{"formula": "underdense amorphous InGaZnO4 of density 5.53 g/cm³", "case": "In atom (bonded to 5 O at 2.06 to 2.22 Å), melt-quench model no. 4, without defects", "xc": "DFT-r2SCAN", "remark": "such values missed their lab check, which had only other elements; a learned potential made the glass", "C_Q(¹¹⁵In) [MHz]": -242, "EFG tensor asymmetry": 0.47}
{"formula": "amorphous phase of In-Ga-Zn-O with 10:1:1 cation stoichiometry", "case": "In atom (bonded to 7 O at 2.09 to 2.58 Å), melt-quench model no. 3, without defects", "xc": "LAK on r2SCAN geometries", "remark": "such values missed their lab check, which had only other elements; a learned potential made the glass", "C_Q(¹¹⁵In) [MHz]": -207}
{"formula": "In2O3 in the amorphous state", "case": "In atom (bonded to 6 O at 2.08 to 2.51 Å), melt-quench model no. 2, without defects", "xc": "DFT-r2SCAN", "remark": "such values missed their lab check, which had only other elements; a learned potential made the glass", "C_Q(¹¹⁵In) [MHz]": 218, "EFG tensor asymmetry": 0.15}
{"formula": "amorphous phase of In-Ga-Zn-O with 2:1:1 cation stoichiometry", "case": "In atom (bonded to 6 O; 3.57 Å from the defect) at interstitial H (charge -1; as H on metal; nearest metals Zn at 1.7 Å, Zn at 1.7 Å, In at 2.5 Å, Ga at 3.0 Å and Zn at 3.2 Å)", "xc": "HSE06 on r2SCAN geometries", "remark": "such values missed their lab check, which had only other elements; a learned potential made the glass; usually not the lowest form at this charge", "C_Q(¹¹⁵In) [MHz]": 133}
{"formula": "amorphous In-Ga-Zn oxide (In:Ga:Zn = 4:2:3)", "case": "In atom (bonded to 5 O; 3.89 Å from the defect) at an O vacancy holding two H (charge +2; as one H on metal and a hydroxyl; the missing O was bonded to 1 In, 1 Ga and 2 Zn; nearest metals Ga at 1.8 Å, Zn at 2.1 Å, In at 2.5 Å, Zn at 2.9 Å and Zn at 3.5 Å)", "xc": "DFT-r2SCAN", "remark": "such values missed their lab check, which had only other elements; a learned potential made the glass", "C_Q(¹¹⁵In) [MHz]": -213, "EFG tensor asymmetry": 0.74}
{"formula": "amorphous In-Ga oxide (In:Ga = 3:1)", "case": "In atom (with a share of the trapped electrons; neighbours O at 2.08, 2.12, 2.27 and 2.29 Å; nearest metal In at 3.04 Å; 1.71 Å from the defect) at an O vacancy (charge 0; the missing O was bonded to 3 In; nearest metals In at 1.7 Å, In at 2.0 Å, In at 2.1 Å, In at 3.7 Å and In at 3.7 Å)", "xc": "LAK on r2SCAN geometries", "remark": "such values missed their lab check, which had only other elements; a learned potential made the glass; the structure isn't a minimum in HSE06; it may ionize in a larger cell", "C_Q(¹¹⁵In) [MHz]": 295, "EFG tensor asymmetry": 0.64}
{"formula": "a-InGaO (In:Ga = 1:1)", "case": "In atom (bonded to 6 O; to 5 O without the defect; 2.53 Å from the defect) at interstitial H (charge -1; as a hydroxyl; nearest metals In at 2.4 Å, Ga at 2.5 Å, In at 2.5 Å, In at 2.7 Å and Ga at 3.0 Å)", "xc": "LAK on r2SCAN geometries", "remark": "such values missed their lab check, which had only other elements; a learned potential made the glass; metals trap two of the electrons, and in HSE06 such forms are almost never as stable as charge +1; includes a lasting rearrangement of the glass", "C_Q(¹¹⁵In) [MHz]": 150}
{"formula": "amorphous phase of In-Ga-Zn-O with 3:1:2 cation stoichiometry", "case": "In atom (neighbours O at 2.11, 2.13, 2.30, 2.32 and 2.33 Å; H at 1.82 Å; nearest metal Zn at 3.03 Å; 1.82 Å from the defect) at an O vacancy holding two H (charge 0; as two H on metals; the missing O was bonded to 4 In; nearest metals In at 1.9 Å, In at 2.2 Å, In at 2.4 Å, In at 2.4 Å and Ga at 3.4 Å)", "xc": "DFT-r2SCAN", "remark": "such values missed their lab check, which had only other elements; a learned potential made the glass; the sign means little, as η is near 1", "C_Q(¹¹⁵In) [MHz]": 283, "EFG tensor asymmetry": 0.91}